DFT results

Q: What does harmonic transition-state theory on RPBE//rev-vdW-DF2 give for the reaction AlH2(Me-amd)* → AlH2* + Me-amd* on Ru(0001) (Me-amd: N,N'-dimethylacetamidinate)?
A: The log10 of the forward rate constant in s⁻¹ at 200 °C is -4.1, the log10 of the forward rate constant in s⁻¹ at 300 °C is -1.6, the log10 of the forward rate constant in s⁻¹ at 400 °C is 0.1, the common logarithm of the rate constant of the back reaction in s⁻¹ per site, at 300 °C and unit coverages is 10.6 and the log₁₀ of the surface reaction probability per collision from the gas phase at 300 °C is 0.0.

Task: estimate the harmonic transition-state theory on optB88-vdW//rev-vdW-DF2 result for the elementary step NHN* + * → NH* + N* on Mo(111) (remark: the same calculation in rev-vdW-DF2 missed its lab check on barriers).
Answer: log10 of the forward rate constant in s⁻¹ at 200 °C 12.5, log10 of the forward rate constant in s⁻¹ at 300 °C 12.6, log10 of the forward rate constant in s⁻¹ at 400 °C 12.7 and common logarithm of the rate constant of the back reaction in s⁻¹ per site, at 300 °C and unit coverages -4.7